With DFT-HSE06, we obtain for beta-FeSi2 a calculated largest Eg near the Fermi energy of 1.600 eV and a calculated gap between the highest occupied and lowest unoccupied levels of 1.600 eV. Experimentally, it has a band gap of 0.87 eV (β, pseudo-direct, approximate).
With AM05, we obtain for NaGaSi [No. 164] a calculated largest Eg near the Fermi energy of 0.275 eV and a calculated gap between the highest occupied and lowest unoccupied levels of 0.275 eV.
Calculations on Si substituting for Tl (6-fold site) in NaAgTl2F6 [R3] (1 in 6) with DFT-r2SCAN (remark: doubtful) yield a calculated largest Eg near the Fermi energy of 0.908 eV.
Calculations on Bi substituting for Sn (site 1 of 2) in SrCaSn2Te4 [P2/m] (1 in 8) with DFT-r2SCAN yield a calculated largest Eg near the Fermi energy of 1.131 eV and a calculated gap between the highest occupied and lowest unoccupied levels of 0.000 eV.
With DFT-HSE06, we obtain for In2Al3P2As3 [No. 8] a calculated largest Eg near the Fermi energy of 2.010 eV and a calculated gap between the highest occupied and lowest unoccupied levels of 2.010 eV.
Calculations on a neutral F vacancy (4-fold site) in CaF2 [P-62m] (54-atom cell) with AM05 yield a calculated largest Eg near the Fermi energy of 5.722 eV and a calculated gap between the highest occupied and lowest unoccupied levels of 1.116 eV. Measurements on undoped CaF2 (Fm-3m) find a band gap of 12.0 eV (approximate value).
With GAM, we obtain for Pb2Cd6Se5Te3 [No. 1] a calculated largest Eg near the Fermi energy of 0.870 eV and a calculated gap between the highest occupied and lowest unoccupied levels of 0.870 eV.
Calculations on nitrogen incorporated on the germanium sublattice (N_Ge) (site 2 of 5) in Ge5Si [No. 4] (1 out of 20) with r2SCAN+SOC yield a calculated largest Eg near the Fermi energy of 0.376 eV and a calculated gap between the highest occupied and lowest unoccupied levels of 0.000 eV.